First-principles data

formula & case & theory & remark & result \\
\hline
Si(100)-(2×1), with one Cl on each dimer atom & one impact of a neutral 75 eV Ar atom, incident along the normal, aimed at a point 0.1 Å from the middle of the widest gap between the top atoms, on a line that passes 1.90 Å from Si 1.2 Å below the top and 0.15 Å from Si 2.5 Å below the top, slab at 0 K, depths below the host's highest atom, negative above it & r2SCAN molecular dynamics & one trajectory, not a mean & PE gain (t = 21.3 fs) 1.27 eV; PE gain (t = 24.7 fs) 3.37 eV; PE gain (t = 33.9 fs) 34.83 eV; PE gain (t = 44.3 fs) 9.74 eV; PE gain (t = 187.4 fs) 16.68 eV; PE gain (t = 355.4 fs) 15.00 eV \\
bare m-HfO₂(1̄11) surface & one impact of a neutral 25 eV He atom, θ = 0° from the surface normal, impact parameter b = 0.80 Å (O, depth 1.2 Å) and 1.59 Å (Hf, depth 1.2 Å), T_slab = 0 K, depth = 0 at the topmost host atom, negative above & r2SCAN molecular dynamics & the total energy wasn't well conserved; one trajectory, not a mean & PE gain (t = 319.2 fs) 9.88 eV \\
β-Si3N4(0001) with 6.0 NH2 and 6.0 NH per nm², after 4.0 exchanges per nm² of NH2 for F & one impact of a neutral 50 eV Ar atom, incident along the normal, aimed at a point 0.1 Å from the highest Si atom, on a line that passes 0.54 Å from H 0.8 Å above the top and 0.95 Å from N at the top, slab at 0 K, depths below the host's highest atom, negative above it & r2SCAN molecular dynamics & one trajectory, not a mean & PE gain (t = 166.9 fs) 20.09 eV; PE gain (t = 328.8 fs) 13.62 eV \\
initially bare TiN(100), with N replaced by 3 F at 1.4 per nm² & recoil ejection of F from the surface, F atom 2.01 Å below the topmost atom, with 5 F-Ti bonds to the surface, 9.946 eV recoil along the outward surface normal, 0.71 nm² cell, 0 K, single trajectory & r2SCAN molecular dynamics & - & PE gain (t = 5.41 fs) 0.50 eV; PE gain (t = 11.08 fs) 1.88 eV; PE gain (t = 16.33 fs) 3.33 eV; PE gain (t = 23.67 fs) 3.84 eV; PE gain (t = 32.08 fs) 3.87 eV; PE gain (t = 39.88 fs) 4.40 eV \\